Calculated properties

We ran transition-state theory on rev-vdW-DF2//r2SCAN+rVV10 (no better than guessing on published processes) on the initial uptake of tetrakis(dimethylamido)hafnium after the inhibitor butanoic acid (100 Pa; a full layer wherever it stays) on adsorbate-free W(110) against non-crystalline Si3N4 with 4.3 NH2 and 4.3 NH per square nanometre (P_prec = 10 Pa) (remark: this method missed its lab check on sticking probabilities; first steps on ideal surfaces, not a film's selectivity; one patch of a glass that a learned potential made; the limits are for a further step that takes 1 s or no time; the slab has a lower form; this approach missed its lab check on selectivity; uptake on Si3N4 may be too low; uptake on W(110) is rough) and found that its minimum log10 ratio of the uptake rate on W(110) to that on Si3N4 at 150 °C is 52.4, its minimum log10 ratio of the uptake rate on W(110) to that on Si3N4 at 250 °C is 42.4, its minimum log10 ratio of the uptake rate on W(110) to that on Si3N4 at 350 °C is 35.6, its upper limit of log10 of the uptake rate on W(110) over that on Si3N4 at 150 °C is 54.5, its upper limit of log10 of the uptake rate on W(110) over that on Si3N4 at 250 °C is 44.0 and its upper limit of log10 of the uptake rate on W(110) over that on Si3N4 at 350 °C is 37.0.

When SiH2(NH2)-NHSiH3(aq) (unreacted, with the bond to be attacked shown as a dash) is calculated with B3LYP-D4/C-PCM, the Si–N distance to the leaving group is 1.726 angstrom.

When a free-standing (101) film of 8 cation layers cut from polar orthorhombic (Pca21) ZrO2 (polar axis c, with 2 × (O replaced by 2 F) on each face per 37 Å² cell) is calculated with r2SCAN+rVV10 (remark: not checked against measurements; it may have no barrier to the lower form; only metastable; the k-mesh can miss a band edge), the E_vac − E_CBM(bulk) at the positive polar face is 3.41 eV and the EA (bulk band edge, negative polar face) is 5.87 eV.

When hexagonal Ru (space group P6_3/mmc) ((0001)[1-100] shear test under a steady hydrostatic tensile preload of 2 GPa, otherwise free to deform, stress and strain zeroed after preloading) is calculated with r2SCAN, the Cauchy shear stress τ under 17.5% shear deformation is 9.81 GPa.